Simulation summary

r2SCAN-D4//ωB97X-D3(BJ) gives the gas-phase dissociative ionization e⁻ + Rh(C5Me5)(CO) → Rh(CO) + C5Me5⁺ + 2 e⁻ (remark: not checked against measurements; a ground state's spin is unsure) a thermodynamic energy threshold E_thr at 0 K of 9.60 eV.
PBEsol on r2SCAN+rVV10 geometries gives the perovskite phase of BaTiO3 ((001) film at -2% biaxial strain, space group P4mm, pseudocubic axes a ≤ b) (remark: not checked against measurements) a mean Born effective charge Z*aa of O of -3.24 e, an average Z*bb(O) of -3.24 e and a mean Born effective charge Z*cc of O of -2.69 e.
r2SCAN with semicore states gives a Zn atom (bonded to 4 O at 1.89 to 2.15 Å) in amorphous In-Ga-Zn-O (In:Ga:Zn = 1:1:4) (defect-free, quenched sample 3) (remark: such values missed their lab check; a learned potential made the glass) a QCC C_Q for Zn-67 of -25.4 MHz.
DFT (r2SCAN) predicts that cubic AlRu (Pm-3m) (in hydrostatic tension) (remark: run without spin, though a magnetic state lies lower at the highest stress; past the first instability in r2SCAN) has a mean stress σm in hydrostatic tension at 12% mean normal strain of 35.3 GPa, a mean stress σm in hydrostatic tension at 14% mean normal strain of 36.1 GPa, a mean stress σm in hydrostatic tension at 16% mean normal strain of 36.2 GPa, a mean stress σm in hydrostatic tension at 18% mean normal strain of 35.8 GPa and a mean stress σm in hydrostatic tension at 20% mean normal strain of 34.9 GPa.